Computed values

crystal; space group; system; theory; remark; result
MnFe3Ni; I4mm; -; hybrid DFT (HSE06); -; "N(E) within ~0.2 eV of E_F 0.394 states/eV per atom; spin polarization near the Fermi level -47.34 %; largest local spin magnetic moment μ_spin 3.228 Bohr magnetons"
orthorhombic YNiGe2 (yttrium nickel germanide); Cmcm; (100) face, thickness t = 4.0 Å; DFT-PBEsol; -; N(E) within ~0.2 eV of E_F 0.738 states/eV per atom
Ba3Ca4; I4/mmm; -; DFT (r2SCAN); -; N(E) within ~0.2 eV of E_F 1.213 states/eV per atom
orthorhombic NbFeGe (niobium iron germanide); Pnma; (100) face, thickness t = 12.5 Å; DFT (LDA); -; N(E) within ~0.2 eV of E_F 0.905 states/eV per atom
tetragonal Ta3In intermetallic; P4/mmm; (110) face, thickness t = 7.2 Å; BLYP; -; N(E) within ~0.2 eV of E_F 1.053 states/eV per atom
monoclinic MgRuGa2 intermetallic; P2_1/c; (010) face, thickness t = 7.4 Å; DFT (LDA); -; N(E) within ~0.2 eV of E_F 0.502 states/eV per atom
orthorhombic NiO2F; C222_1; (110) face, thickness t = 11.9 Å; MS-PBEl; -; "N(E) within ~0.2 eV of E_F 0.215 states/eV per atom; spin polarization near the Fermi level 97.63 %; largest local spin magnetic moment μ_spin 1.377 Bohr magnetons"
Pd2ZnIn2 intermetallic; -; (100)-oriented slab, film thickness ~10 Å, plane indexed on the ordered lattice, Mg replacing the outermost In atoms; DFT-PBEsol; -; N(E) within ~0.2 eV of E_F 0.320 states/eV per atom
tetragonal TiAuAl intermetallic; I4mm; -; r²SCAN-L; -; "N(E) within ~0.2 eV of E_F 0.531 states/eV per atom; mean Fermi speed 4.096 10⁵ m/s"
trigonal Sr2PtSn6 intermetallic; P-3m1; (0001) face, thickness t = 12.0 Å; DFT (r2SCAN); doubtful: the cells may differ in a second way, such as a distortion that only some of them made, so their differences needn't come from the stated change; N(E) within ~0.2 eV of E_F 0.534 states/eV per atom
tetragonal MgAgCu2 intermetallic; I-4m2; (100) face, thickness t = 3.8 Å; MGGAC; -; N(E) within ~0.2 eV of E_F 0.395 states/eV per atom
tetragonal Ca4Mg intermetallic; P-42_1c; (110) face, thickness t = 5.0 Å; hybrid DFT (HSE06); doubtful; N(E) within ~0.2 eV of E_F 0.887 states/eV per atom